Simulation summary

With PET-MAD-S 1.6 (machine-learned potential), we obtain for neutral Te_In (next to 3 S and 3 Te) in rhombohedral ordered In0.5Ga0.5S0.25Te0.75 [R3m, No. 160] (vs. pure elements, 32 atoms/cell) a formation enthalpy of 1.20 eV.
Calculations on Al substituting for Si in Sr3Fe3Si2NbO14 [P321] (1 in 6) with r²SCAN (remark: not the ground state) yield a net spin magnetic moment per cell of 44 μB and a max. atomic spin moment m_s of 3.854 μB.
With r²SCAN, we obtain for Ag_Si in tetragonal Fe5B2Si [I4/mcm, No. 140] (1/4 substitution) a substitutional energy of 3.42 eV.
Calculations on Ti2CrGa2 [P4/mbm] with r²SCAN yield a lattice constant a of 6.693 Å, a unit-cell parameter c of 3.556 Å, a ρ of 5.988 g/cm^3, a mean nearest-neighbor separation of 2.560 Å and a mean nearest-neighbour (NN) distance of chromium for a coordination number of 4 of 2.615 Å.